First-principles data

Task: estimate the DFT-HSE06 result for interstitial H near the HfO2/GaN(0001) interface (1.2 Å into the GaN from interface 1, the Ga face, (0001), of GaN against HfO2, bonded to 1 N at charge +1, bonded to 1 Ga + 1 Hf at charge -1) (remark: one site in one model; the H stays a proton, with its electrons on the stack's own atoms).
Answer: M_tot (spin) for charge state 0 1 Bohr magnetons, shortest interatomic distance from the H atom to a bonded neighbour, N, charge state 0 1.034 angstrom, IAO charge on the hydrogen atom (q = 0) 0.23 e and maximum on-site spin moment from Hirshfeld partitioning, on Ga, charge state 0 0.39 Bohr magnetons

Q: What does DFT-HSE06 give for an O vacancy with added 2 F near the interface of SiO2 on Si(001) (model 3) (z = 0.3 Å into Si, with z = 0 at interface 1) (remark: one site in one model)?
A: The M_tot (spin) for charge state +1 is 1 Bohr magnetons and the maximum on-site spin moment from Hirshfeld partitioning, on Si, charge state +1 is 0.48 Bohr magnetons.